Calculated properties

Task: estimate the transition-state theory on optB88-vdW//r2SCAN+rVV10 result for the reaction Hf(OtBu)4 → C16H35HfO4* + H* (by C-H scission; Hf(OtBu)4 = tetrakis(tert-butoxo)hafnium) at a full inhibitor layer of pyridine (bound by pyridine → C5H4N* + ½ H2; 4.7 per nm²), less one molecule per cell, on clean Cu(111) (1.48 nm² supercell, gas pressure 10 Pa) (remark: not checked against measurements; assumes that the H is carried off; with estimated vibrations).
Answer: log10 of the net rate per site in s⁻¹ at 150 °C, ignoring competing reactions -11.9, log10 of the net rate per site in s⁻¹ at 250 °C, ignoring competing reactions -10.7 and log10 of the net rate per site in s⁻¹ at 350 °C, ignoring competing reactions -9.8

Task: estimate the ωB97M-V//r2SCAN+rVV10 result for the reaction O-H* + hexyne → O-(hexyne·H)* (hexyne = 3-hexyne) on amorphous Ta2O5 surface with an OH density of 4.7 nm⁻² (supercell area of 1.27 nm²) (remark: r2SCAN+rVV10 missed its lab check on barriers; a lower path may exist; one patch of a glass that a learned potential made; the saddle may be that of another motion; the slab has a lower form).
Answer: ΔE‡ (from the adsorbed state) 1.62 eV and transition-state energy relative to the separated reactants 0.63 eV

Q: What does DFT (r2SCAN) give for an O atom (bonded to 2 In and 1 Zn; 2.90 Å from the defect) at an O vacancy holding two H (charge 0; as two H on metals; the missing O was bonded to 2 Ga and 1 Zn; nearest metals Ga at 1.9 Å, Zn at 1.9 Å, Ga at 2.2 Å, Ga at 2.8 Å and In at 3.6 Å) in amorphous In-Ga-Zn oxide (In:Ga:Zn = 2:1:1) (remark: not checked against measurements; a learned potential made the glass; includes a lasting rearrangement of the glass; with the core hole its sign may differ)?
A: The O 1s BE shift (initial state only) vs. mean O BE of the defect-free film is -0.27 eV and the O 1s binding energy shift in the initial-state approximation, relative to the same atom without the defect is 0.17 eV.

Task: estimate the RPBE-D3//r2SCAN+rVV10 result for trisilylamine adsorbed on bare α-Al2O3(0001) (coverage 0.73 per nm², reacted: split into Si3NH8 (on Al and O) and H (on Al), 1 Si-H bond opened) (remark: not checked against measurements; other products may be lower).
Answer: reactive adsorption energy relative to the gas-phase molecule (negative = exothermic) -2.33 eV

Q: What does scalar-relativistic MP2 give for an isolated pair of neutral Ne and Na atoms (lowest electronic state found, relative to the separate atoms) (remark: not checked against measurements)?
A: The V(r = 2.4 Å) is 0.174 eV, the V(r = 2.6 Å) is 0.126 eV and the V(r = 2.8 Å) is 0.092 eV.

Task: estimate the transition-state theory with Eckart tunneling on PW6B95-D3(BJ)//ωB97X-D3(BJ) result for the gas-phase ligand exchange Rh(cod)Cp + AlCl3 → Rh(cod)Cl + AlCpCl2 (cod: 1,5-cyclooctadiene) (remark: not checked against measurements; in ωB97M-V at 300 °C it's limited by the products' separation, so only an upper bound; overstated, as the saddle lies below the reactants).
Answer: log10 k at 100 °C (high-pressure limit, k in cm³ molecule⁻¹ s⁻¹) -24.2, log10 k at 200 °C (high-pressure limit, k in cm³ molecule⁻¹ s⁻¹) -20.7, log10 k at 300 °C (high-pressure limit, k in cm³ molecule⁻¹ s⁻¹) -18.4 and log10 k at 400 °C (high-pressure limit, k in cm³ molecule⁻¹ s⁻¹) -16.8

Q: What does PBE0-D3(BJ)//ωB97X-D3(BJ) give for the gas-phase dissociation SiH3(NHtBu) → SiH2(NHtBu) + H (remark: not checked against measurements)?
A: The BDE at 0 K is 3.60 eV.

Q: What does r2SCAN ΔSCF on r2SCAN+rVV10 geometries give for a surface Hf atom (bonded to 6 O, and to C of the adsorbate; 3.3 Å below the adsorbate-free surface's top heavy atom) beside intact adsorbed CO on OH-terminated amorphous HfO2 (6.7 OH nm⁻²) (surface coverage 0.84 nm⁻²) (remark: its lab check passed, but had no case like this; one small patch, and a learned potential made the glass; less sure for a transition metal in a compound)?
A: The ΔEB(Hf 4f7/2) relative to the substrate line is 0.29 eV, the initial-state part of BE(Hf 4f7/2) − BE(substrate Hf 4f7/2) is 0.18 eV and the final-state term of ΔEB(Hf 4f7/2) relative to the substrate peak is 0.11 eV.

Q: What does HSE06-D3(BJ)//r2SCAN+rVV10 give for the reaction O-H* + Hf(NMe2)4 → O-Hf(NMe2)3* + HNMe2 (Hf(NMe2)4 = tetrakis(dimethylamido)hafnium) at a full inhibitor layer of (dimethylamino)trimethylsilane (bound by SiMe3(NMe2) + H* → SiC3H9* + C2H7N; 3.0 per nm²) on hydroxylated monoclinic ZrO2(-111) with 4.5 bridging OH nm⁻² (supercell area of 1.33 nm²) (remark: not checked against measurements; from a constrained structure, not a true saddle)?
A: The transition-state energy relative to the separated reactants is 3.09 eV, the ΔE‡ (from the adsorbed state) is 3.87 eV and the ΔE‡ shift of the TS level by the inhibitor (inhibited − uninhibited, best site on each) is 5.79 eV.

Task: estimate the r2SCAN with semicore states result for the 96 O atoms in low-density amorphous structure of InGaZnO4 at 5.53 grams per cubic centimetre (pristine, quenched model 3) (remark: such values missed their lab check; a learned potential made the glass).
Answer: mean absolute C_Q(¹⁷O) (all sites) 3.94 MHz, average absolute nuclear quadrupole coupling constant (C_Q) of ¹⁷O for the 54 sites with 3-fold metal coordination 4.90 MHz and average absolute nuclear quadrupole coupling constant (C_Q) of ¹⁷O for the 40 sites with 4-fold metal coordination 2.65 MHz

Q: What does hybrid DFT (HSE06) give for the Si–H complex (Si_La–H_i) in A-type La2O3 (most favourable atomic arrangement for each defect charge) (remark: not checked against measurements)?
A: The (2-/0) CTL above the VBM is 4.76 eV, the pressure coefficient of ε(0/-2) − EV is 27 meV/GPa and the linear pressure coefficient of E_CBM − ε(0/-2) is -22 meV/GPa.

Task: estimate the PBEsol on r2SCAN+rVV10 geometries result for TiN(111), with a full layer of O in the places of the next N, and H on one O in three (remark: an idealized termination).
Answer: WF 3.56 eV

Q: What does DFT-PBEsol give for antipolar orthorhombic ZrO2 (Pbca) with 12.5 cat.% Y, 6.25 cat.% Si and charge-compensating oxygen vacancies (3.12% of O sites) (fully relaxed Zr26Y4Si2O62 supercell, one special quasi-random structure) (remark: not checked against measurements)?
A: The total energy difference with respect to the polar Pca2_1 polymorph is 8.4 meV per formula unit.

Task: estimate the ωB97M-V//ωB97X-D3(BJ) result for dissociative electron attachment to gas-phase MnCl(CO)3 yielding Cl⁻ and Mn(CO)3 (remark: not checked against measurements; the double hybrid and the other functionals disagree).
Answer: 0 K thermochemical limit for the reaction 0.62 eV

Q: What does r2SCAN+rVV10 give for an unsupported (10-10) nanosheet of 6 cation layers taken from the wurtzite polymorph of GaN (P6_3mc) (ε∥ = -2% (biaxial), no surface passivation) (remark: this method missed its lab check)?
A: The deviation of the cation interplanar spacing d_1,2 from its bulk value (planes indexed from the surface, averaged over the two film surfaces) is -2.4 %, the deviation of the cation interplanar spacing d_2,3 from its bulk value (planes indexed from the surface, averaged over the two film surfaces) is -0.5 % and the deviation of the cation interplanar spacing d_3,4 from its bulk value (planes indexed from the surface, averaged over the two film surfaces) is -0.3 %.

Task: estimate the RPBE + Boltzmann transport result for half-Heusler MgAuSn in F-43m (remark: the same calculation in r2SCAN missed its lab check).
Answer: electron mean free path λ at 295 K, from the ρλ product and the phonon-limited resistivity 13.9 nm and current-weighted electron mean free path at 295 K 14.6 nm